DFT-HSE06 gives SrIn [R$\bar{3}$m] (starting model isostructural with CuPt) a formation energy of -0.23 eV per atom.
DFT (LDA) predicts that NbIr$_{2}$ [P6/mmm] has a formation energy of -0.30 eV per atom.